DFT results

Compound	Space group	Theory	Number of electrons in occupied 4d states per Y atom	Occupied Y 4d band centre relative to EF [eV]	Number of electrons in occupied 5d states per Ta atom	Occupied Ta 5d band centre relative to EF [eV]	Number of electrons in occupied 3d states per Zn atom	Occupied Zn 3d band centre relative to EF [eV]
Y2Ta4Zn3N3	C2/c, No. 15	r2SCAN meta-GGA	2.2	-2.86	3.8	-3.18	9.9	-7.36